At the PBEsol ΔSCF on r²SCAN+rVV10 geometries level, an O atom (in CH3O3S; bonded to S; accepting 2 H bonds from O) of the adsorbed product of the step OH* + MeSO3H → O3SMe* + H2O on α-cristobalite SiO2(101) with 4.9 single silanols per nm² (coverage 0.61 per nm²) (remark: not checked against measurements; the product may have lower forms) shows an O 1s core-electron binding energy (CEBE) shift referenced to O attached to S in an isolated CH3SO3H molecule of -0.10 eV. According to HSE06 ΔSCF on r²SCAN geometries, a pair made of a fluorine-for-oxygen substitution and a lanthanum-for-hafnium substitution (F_O–La_Hf) in zircon-type hafnium(IV) silicate (charge 0, atom: F with 1 Si at 1.65 Å, 1 La at 2.40 Å and 1 Hf at 2.43 Å, part of the defect) (remark: such values missed their lab check, which had only other elements) has a ΔEB(F 1s) relative to F_O (q = +1) of -0.36 eV. According to r²SCAN with HSE06 band edges + a polaron self-interaction correction, Sr on Hf's site in HfZrO4 (P-1) (an ordered alloy) (remark: a charge may not be stable; such peaks were too low in GaN) has a vertical emission energy for radiative electron capture by the -1 state of 2.75 eV. According to RPBE//rev-vdW-DF2, CH3OH(ads) → CH3(ads) + OH(ads) on Ru(0001) at a 1,3-cyclohexadiene precoverage of 1.9 nm⁻² (1.59 nm² cell, chd: 1,3-cyclohexadiene) (remark: a structure isn't fully relaxed) has a reverse activation barrier from the separately adsorbed products of 2.07 eV and a transition-state energy relative to the gas-phase reactant of 1.59 eV.